With HSE06, we obtain for CaF4Sr (P4/mmm, tetragonal) (SL with (m, n) = (1, 1)) a volume of 15 Å³/atom. With PET-MAD-S 1.6 (machine-learned potential), we obtain for MgHfNbC (P2/c) (2 + 2 superlattice) an enthalpy of formation of -0.5 eV atom⁻¹. With r2SCAN, we obtain for BiLi2SbSr2Te6 (P-1, triclinic) (SL with (m, n) = (2, 2)) (remark: doubtful) a directionally averaged hole effective mass (harmonic mean) of 0.636 m₀. Calculations on Ag2Cd2LaP4Sc (P3m1, trigonal) (SL with (m, n) = (1, 1)) with HSE06 yield a calculated energy gap of 1.1 eV. With TASK, we obtain for Li2SiS3 (Cc) a calculated energy gap of 4.6 eV. With r2SCAN, we obtain for AlAuSn (P42/mmc, tetragonal) (SL with (m, n) = (1, 1)) a Debye temperature derived from elastic moduli of 174.5 K. Calculations on B2C2LiNa (P-6m2, hexagonal) (SL with (m, n) = (2, 2)) with SevenNet-l3i5 (machine-learned potential) yield a bulk elastic modulus of 140 GPa. With r2SCAN, we obtain for Cu2KNaTe2 (P-3m1, trigonal) a volume of 26 Å³/atom. With PBEsol, we obtain for TaTi (P4/mmm) (3 + 3 superlattice) a volume of 17 Å³/atom. With PBEsol, we obtain for AuCd4Rh (P4/mmm, tetragonal) a near-Fermi-level density of states (DOS, window half-width ≈ 0.4 eV) of 0.353 states/eV per atom and a highest Gamma-point phonon wavenumber of the calculated cell of 187.5 cm⁻¹. Calculations on NiPd2Ta (I4/mmm, tetragonal) with BEEF-vdW yield a volume of 15 Å³/atom. Calculations on AgGeY (P63/mmc, hexagonal) with HISS yield a calculated energy gap of 0.0 eV.